| compound | space group | system | functional | remark | result |
|---|---|---|---|---|---|
| Ag1 La1 Pd1 | #62 | - | DFT (r2SCAN) | - | free-carrier plasma frequency 3.4 eV; Fermi-surface rms of the electron group velocity 0.46 ×10⁶ m/s; total DOS at the Fermi level (both spins) 0.47 per eV per atom; electron-phonon coupling parameter λep 0.29; transport electron-phonon coupling constant 0.28; phonon energy at which the cumulative transport electron-phonon coupling reaches half its total 10 meV |
| double perovskite Sr2InOsO6 | - | 300 K | DFT (r2SCAN) | - | lattice thermal conductivity (κl) along [100] 4.1 W/(m·K); b-direction phonon thermal conductivity kph 4.0 W/(m·K); κ_lat (c axis) 4.2 W/(m·K) |
| Ba1 Hf4 O24 P6 | #148 | - | DFT (r2SCAN) | - | rms atomic displacement of barium per Cartesian direction at 298 K 0.167 Å; rms atomic displacement of hafnium per Cartesian direction at 298 K 0.067 Å; rms atomic displacement of phosphorus per Cartesian direction at 298 K 0.072 Å; rms atomic displacement of oxygen per Cartesian direction at 298 K 0.110 Å |
| GaGeTe | R-3m | - | r²SCAN with spin–orbit coupling | The undoped crystal's own electrons and holes change the coefficient by 10 μV/K or more up to 10¹⁸ per cm³ at 600 K and up to 10¹⁹ at 900 K, and the second set's often at heavier doping and lower temperature too. Those values, of which some even have their sign reversed, hang on the gap, and on giving electrons and holes the same relaxation time. r2SCAN usually makes a gap too narrow. HSE06 gives these bands a gap of 0.80 eV | intrinsic thermopower at 300 K -52 uV/K; intrinsic thermopower at 600 K -93 uV/K; intrinsic thermopower at 900 K -102 uV/K |
| Ag1 As1 Cu2 Te4 | #121 | - | r²SCAN+rVV10 | - | wavenumber shift per unit pressure of the highest-lying mode 6.0 cm-1/GPa; Grüneisen parameter γi of the highest-wavenumber mode 1.66; minimum mode Grüneisen parameter for frequencies at or above 50 cm-1 -0.8; bulk modulus (K) 56 GPa |
| BaPb | Cmcm | holes | HSE06 with spin–orbit coupling | - | thermopower S with 1e+18 carriers/cm³ at 900 K -18 uV/K; thermopower S with 1e+19 carriers/cm³ at 900 K -18 uV/K; thermopower S with 1e+20 carriers/cm³ at 900 K -17 uV/K; thermopower S with 1e+21 carriers/cm³ at 900 K -3 uV/K |
| Hg1 Mg1 Se2 | #8 | holes | HSE06 with spin–orbit coupling | - | thermopower S with 1e+18 carriers/cm³ at 600 K 612 uV/K; thermopower S with 1e+19 carriers/cm³ at 600 K 416 uV/K; thermopower S with 1e+20 carriers/cm³ at 600 K 235 uV/K; thermopower S with 1e+21 carriers/cm³ at 600 K 96 uV/K |
| CuGaTeSe | R3m | - | r²SCAN+rVV10 | may be too low, without LO-TO splitting | largest phonon frequency in the Brillouin zone 233 1/cm |
| Nb5 Si3 | #140 | - | DFT (r2SCAN) | - | Fermi-surface rms of the electron group velocity 0.49 ×10⁶ m/s; total DOS at the Fermi level (both spins) 0.36 per eV per atom; electron-phonon coupling parameter λep 0.31; transport electron-phonon coupling constant 0.31; phonon energy at which the cumulative transport electron-phonon coupling reaches half its total 22 meV; energy below which phonons contribute half of the electrical resistivity at 77 K 21 meV |
| AgPN2 | I-42d | - | DFT (r2SCAN) | - | u_rms,∥c(Ag, 298 K) 0.098 Å; r.m.s. amplitude of thermal vibration of Ag transverse to the c-axis at T = 298 K 0.088 Å; u_rms,∥c(P, 298 K) 0.055 Å; r.m.s. amplitude of thermal vibration of P transverse to the c-axis at T = 298 K 0.054 Å; u_rms,∥c(N, 298 K) 0.073 Å; r.m.s. amplitude of thermal vibration of N transverse to the c-axis at T = 298 K 0.068 Å |
| BaCaPdO3 | C2/m | - | DFT (r2SCAN) | - | electronic contribution to the dielectric constant 5.57; ionic permittivity 10.8; refr. index 2.36; birefringence Δn 0.380; sub-bandgap reflectance 0.164; electronic polarizability 13.2 Å³ per formula unit |
| L12 ScAl3 | #221 | 600 K | DFT (r2SCAN) | - | cubic anharmonicity of the forces at classical thermal amplitudes as a percentage of the harmonic term 19; percent of heat-carrying phonon scattering due to four-phonon processes 32; percent of lattice heat conduction due to interband phonon tunneling 2 |